Computed values

Formula & Space group & System & Functional & κL ∥ a (within one 100 nm grain) [W m⁻¹ K⁻¹] & Lattice thermal conductivity κL of an individual 100 nm crystallite along the b axis [W m⁻¹ K⁻¹] & κL ∥ c (within one 100 nm grain) [W m⁻¹ K⁻¹] \\
\hline
Sr2Zr3O8 & No. 12 & calculated at 300 K & r²SCAN & 3.1 & 4.2 & 4.7 \\